DFT results

With DFT (r2SCAN), we obtain for MnRh<sub>2</sub>Zr [P4/mmm, No. 123] a nearest neighbours (Mn–Rh) of 2.74 Å and a nearest neighbours (Zr–Rh) of 2.74 Å.
Calculations on 6H-BaFeO<sub>3</sub> with DFT (r2SCAN) yield a nearest neighbours (Fe–O) of 1.86 Å and a nearest neighbours (Ba–O) of 2.81 Å.
Calculations on AcF<sub>6</sub>Sc [R-3, No. 148] with DFT (r2SCAN) yield a nearest neighbours (Sc–F) of 2.02 Å and a nearest neighbours (Ac–F) of 2.42 Å.
Calculations on Al<sub>3</sub>C<sub>6</sub>Zr<sub>4</sub> [P6<sub>3</sub>/mmc, No. 194] with DFT (r2SCAN) yield a nearest neighbours (Al–C) of 1.93 Å and a nearest neighbours (Zr–C) of 2.29 Å.
With r²SCAN+rVV10, we obtain for Na<sub>3</sub>NdSc<sub>2</sub>Te<sub>6</sub> [C2/m, No. 12] a nearest neighbours (Sc–Te) of 2.95 Å, a nearest neighbours (Na–Te) of 3.10 Å and a nearest neighbours (Nd–Te) of 3.14 Å.
With r²SCAN+U, we obtain for Ruddlesden–Popper Cr<sub>3</sub>O<sub>10</sub>Sr<sub>4</sub> a nearest neighbours (Cr–O) of 1.87 Å and a nearest neighbours (Sr–O) of 2.52 Å.
Calculations on PbSnTe<sub>2</sub> [R-3m, No. 166] with r²SCAN+rVV10 yield a nearest neighbours (Sn–Te) of 3.17 Å and a nearest neighbours (Pb–Te) of 3.24 Å.
With r²SCAN+rVV10, we obtain for STeV [R-3m, No. 166] a nearest neighbours (V–S) of 2.34 Å and a nearest neighbours (V–Te) of 2.77 Å.
Calculations on Cl<sub>7</sub>Mo<sub>2</sub>O<sub>2</sub>Tl [Pmmn, No. 59] with r²SCAN+U+rVV10 yield a nearest neighbours (Mo–O) of 1.65 Å, a nearest neighbours (Mo–Cl) of 2.32 Å and a nearest neighbours (Tl–Cl) of 3.29 Å.
Calculations on Bi<sub>6</sub>O<sub>20</sub>P<sub>4</sub>Sr [P-1, No. 2] with DFT (r2SCAN) yield a nearest neighbours (P–O) of 1.54 Å, a nearest neighbours (Bi–O) of 2.12 Å and a nearest neighbours (Sr–O) of 2.52 Å.
With DFT (r2SCAN), we obtain for D019 Ir<sub>3</sub>Mo a nearest neighbours (Ir–Ir) of 2.71 Å and a nearest neighbours (Mo–Ir) of 2.71 Å.
With DFT (r2SCAN), we obtain for Ba<sub>2</sub>F<sub>9</sub>Zn<sub>2</sub> [Pnma, No. 62] a nearest neighbours (Zn–F) of 1.89 Å and a nearest neighbours (Ba–F) of 2.68 Å.